Computed values

Crystal, Symmetry, Case, Theory, Lattice parameter a [Å], b lattice parameter [Å], c-axis lattice parameter [Å], Average distance from the impurity site to the 14 nearest atoms [Å], Relative change in volume per atom [%]
orthorhombic AlMo₂Nb, "Ama2, #40", "Ti substitutional on Nb (TiNb), 12.5% Ti doping", PBEsol, 5.002, 7.033, 7.054, 2.893, -0.419